DFT results

| compound | symmetry | method | isotropic aggregate VS [km/s] | Debye temperature derived from elastic moduli [K] |
|---|---|---|---|---|
| AlGaScN₃ | Imm2 | DFT (LDA) | 5.184 | 809.2 |
| Hg3Zn3Se2S2Te2 | Cm | PET-OMat-S (machine-learned potential) | 1.694 | 186.6 |
| AuAg₃CsRbAs₂ | Cm | DFT-PBEsol | 1.022 | 107.6 |
| AlZnLu | Imma | DFT-PBEsol | 2.639 | 331.5 |
| Ir₄LuLaB₄N₂ | Cmmm | HISS | 2.905 | 420.4 |
| MgCa₃Te₄ | Pm-3m | PET-OMAD-S (machine-learned potential) | 2.404 | 255.1 |
| Li₄Cs₂Br₃Cl₃ | I222 | HISS+SOC | 1.726 | 190.1 |
| TaMoRuPt | Pmmm | DFT-PBEsol | 2.970 | 399.2 |
| MgRbAsBr₃Cl₃ | P1 | PET-OMat-S (machine-learned potential) | 1.413 | 146.2 |
| ScAcLi₄Na₂P₄ | C2/m | PET-OMat-S (machine-learned potential) | 3.179 | 393.7 |
| WTaAs₂ | Imm2 | DFT (LDA) | 2.889 | 379.2 |
| Y4Fe4BC3 | I4mm | PET-OMat-S (machine-learned potential) | 3.497 | 463.7 |
| Co4Ir2Ni3 | C2/m | PET-OMat-S (machine-learned potential) | 2.905 | 420.7 |
| ZnHgMg₂Te₂S₂ | Fmm2 | DFT-PBEsol | 1.839 | 205.4 |
| MnCuYGe₂ | I-4m2 | DFT-HSE06 | 2.820 | 356.1 |
| CuLiSi₄P₆ | Cm | DFT-PBEsol | 3.973 | 501.7 |
| Al₂GaB₂P₅ | R3m | DFT-PBEsol | 4.550 | 588.7 |
| RhGaS | Pmn21 | DFT-HSE06 | 3.182 | 417.3 |
| CsNaMgSe2 | I-4m2 | DFT-PBEsol | 1.743 | 186.3 |
| SnAlTa | Imma | DFT-HSE06 | 2.564 | 301.2 |
| Ga₅AlN₆ | R3 | DFT-PBEsol | 4.397 | 650.1 |
| Al₈Ni₃Co | Pm-3m | PET-OMat-S (machine-learned potential) | 3.105 | 418.9 |
| GaIr₄Fe₃ | P4/mmm | DFT-PBEsol | 2.195 | 310.7 |
| BeHg3S2Se2 | Fmm2 | DFT-PBEsol | 1.698 | 198.4 |
| Pd₂NiTi₂ | Cm | PET-OMat-S (machine-learned potential) | 2.192 | 300.8 |
| Bi2OSe2 | Cmc21 | DFT-PBEsol | 1.618 | 186.6 |
| ordered Zr₀.₅Ti₀.₅Zn₅ | C2/m | DFT-HSE06 | 2.692 | 356.7 |
| WNb₃Ta₂C₄ | Pm | PET-MAD-S 1.6 (machine-learned potential) | 3.325 | 473.4 |
| In₂AlCo₄Ge | Pmmm | PET-OMat-S (machine-learned potential) | 2.478 | 345.5 |
| AlB₂P₂As | I-4m2 | DFT-PBEsol | 5.079 | 678.1 |
| CoPd3Ni8 | C2/m | EAM (force field) | 2.462 | 358.8 |
| Sr4AgAu3P2Sb2 | Imm2 | PET-OMAD-S (machine-learned potential) | 2.119 | 239.6 |